Crystal  Symmetry  System  Method  Calculated bandgap energy [eV]
Te4Se5  P1  P1 order with 89% unlike pairs  PBEsol  0.15